DFT results

Formula; Symmetry; Case; Functional; Remark; Result
fluorine interstitial defect in amorphous In-Ga-Zn oxide of metal composition In:Ga:Zn = 2:3:1; -; at a site where it rests at charge -1 as a fluoride ion, with F bonded to Zn at 2.14 Å, In at 2.20 Å, In at 2.29 Å, Fermi level at the conduction band minimum, against ½F2; DFT-r2SCAN; "a learned potential made the glass; not checked against measurements; one site in one model"; E^f (q = -1) -3.45 eV
elementary step TaBr5* + AlCl3* → AlBrCl3* + TaBr4* on Al-terminated Al3Ta(110); -; -; harmonic transition-state theory on RPBE//rev-vdW-DF2; "close to its periodic image, so may depend on the cell's size; further bonds break past the saddle"; "log10 of the forward rate constant in s⁻¹ at 200 °C, per site at unit coverages 2.8; log10 of the forward rate constant in s⁻¹ at 300 °C, per site at unit coverages 4.4; log10 of the forward rate constant in s⁻¹ at 400 °C, per site at unit coverages 5.5; 300 °C reverse rate constant per site at unit coverages, log10(k/s⁻¹) -2.0"
gas-phase reaction BH2(OEt) → BH3 + MeCHO; -; -; ωB97M-V//PBE0-D3(BJ); "not checked against measurements; the saddle lies below the separated products"; "enthalpy of activation at 298 K (one step) 201.2 kJ mol⁻¹; one-step Gibbs energy of the transition state relative to the reactants at 298 K and 1 bar 201 kJ mol⁻¹; one-step Gibbs energy of the transition state relative to the reactants at 500 K and 1 bar 200 kJ mol⁻¹; one-step Gibbs energy of the transition state relative to the reactants at 700 K and 1 bar 200 kJ mol⁻¹"
borophosphosilicate glass with three B and two P to 14 Si (modelled as Si28B6P4O75); -; reaction P-O + H2 → P-H + H-O of one molecule with one P-O bond, at one 1.57 Å bond picked for a low product, with the attacked P bonded to 4 O, and the leaving O to 1 P and 1 Si at an angle of 163° to the bond, in the product; r2SCAN+rVV10; the glass is a bond-switching model; "d(P–O) between the attacked and leaving atoms 3.57 Å; distance between the attacked P and the attacking H of the molecule 1.39 Å; internuclear distance r between the attacking and transferred H atoms of the molecule 3.94 Å; distance between the leaving O and the transferred H 0.99 Å"
TiSi2; Fddd; manganese-for-titanium substitution; optB86b-vdW on r2SCAN geometries; not checked against measurements; E_sol(Mn), μ_Mn = E_bulk(Mn), μ_Ti = E_bulk(Ti) 1.10 eV
rutile TiO2; P42/mnm; interstitial Ru; DFT-r2SCAN; -; "d_NN(Ru–O) at q = +6 1.81 Å; d_NN(Ru–O) at q = +5 1.88 Å; d_NN(Ru–O) at q = +4 1.95 Å; d_NN(Ru–O) at q = +3 2.00 Å; d_NN(Ru–O) at q = +2 2.00 Å; d_NN(Ru–O) at q = +1 2.00 Å"
gaseous WF; -; name: tungsten monofluoride; ωB97M-V without VV10//ωB97X-D3(BJ); not checked against measurements; rotationally averaged electronic polarisability in the static limit 8.25 Å3
a-InGaZnO4 model prepared by cooling at 3 K/ps; -; "O atom (bonded to 1 In and 2 Ga; 2.68 Å from the defect) at interstitial H (charge -1; as H on metal; nearest metals In at 1.8 Å, Ga at 1.9 Å, Ga at 2.5 Å, Ga at 2.8 Å and In at 3.8 Å)"; DFT-r2SCAN; "such values missed their lab check; a learned potential made the glass; usually not the lowest form at this charge; includes a lasting rearrangement of the glass"; "¹⁷O QCC (C_Q) 5.27 MHz; quadrupolar asymmetry 0.74"
(001) surface of CuCl2; -; ligand transfer Cl* + Zn(C2H5)2 → C2H5* + ZnCl(C2H5), which hands C2H5 to a top Cu atom (originally bonded to 4 Cl), 1.67 nm² cell; r2SCAN+rVV10; a lower magnetic state may exist; "r(C-Cu) at the TS, bond formed 2.40 Å; r(Zn-Cl) at the TS, bond formed 2.42 Å; Zn-C separation at the saddle point (bond broken in the reaction) 2.14 Å; Cl–Cu distance at the saddle point, shorter of two bonds broken by the reaction 2.25 Å; Cl–Cu distance at the saddle point, longer of two bonds broken by the reaction 2.40 Å; minimum possible magnitude of the TS imaginary frequency 52 1/cm"
gas-phase dissociative ionization e⁻ + BH2(NEt2) → BH2 + NEt2⁺ (rearranged) + 2 e⁻; -; -; PBE0-D3(BJ)//ωB97X-D3(BJ); not checked against measurements; thermochemical threshold E_th(0 K) 10.61 eV
clean Ru(0001); -; "reaction Ru(tmm)(CO)3 → C7H5O3Ru* + H* (by C-H scission; Ru(tmm)(CO)3 = tricarbonyl(trimethylenemethane)ruthenium) at a full inhibitor layer of 3-hexyne (bound by hexyne → C6H9* + ½ H2; 3.2 per nm²), less one molecule per cell,, 1.57 nm² cell"; r2SCAN+rVV10; -; "reacting C-H distance at the transition state 1.55 Å; reacting H-Ru distance at the transition state 1.66 Å; reacting C-Ru distance at the transition state 2.11 Å"
orthorhombic Ta3N5; -; tungsten-for-tantalum substitution, on the 8f site with 6 N neighbours at a mean 2.09 Å; DFT-HSE06; -; "max. stable charge state q 1 e; lowest thermodynamically stable charge state 0.00 e"
bare TiN(100) surface; -; ordered monolayer of the phosphonic acid C2H7O3P (R-PO(OH)2 → RPO3H* + ½ H2, R = ethyl), 3.2 molecules per nm², 2 per cell; optB88-vdW on rev-vdW-DF2 geometries; "not checked against measurements; noisy by about 0.05 eV"; substrate work function before coating 3.19 eV
pair of neutral I and W atoms in vacuum; -; lowest electronic state found, spin-unrestricted; scalar-relativistic PBE0; unlike r2SCAN's; "net number of unpaired electrons at 0.5 Å 3; net number of unpaired electrons at 1.8 Å 3"
gas-phase reaction SnH3(NHMe) → SnH2 + MeNH2; -; -; r2SCAN-D4//PBE0-D3(BJ); not checked against measurements; enthalpy of activation at 298 K (one step) 172.0 kJ mol⁻¹
single C_Sc defect 2.6 Å beneath the Sc-terminated ScSi(010) surface; -; axes c < a < b, C relaxes off the site; RPBE on rescaled rev-vdW-DF2 geometries; "the same calculation in rev-vdW-DF2 missed its lab check on pure metals; run without spin, though it may be magnetic; metastable, as the impurity lies lower away from the site; reference state: run without spin, though it may be magnetic; reference state: metastable, as the impurity lies lower away from the site"; ΔE_seg (this site minus the equivalent site at 4.8 Å depth) -0.31 eV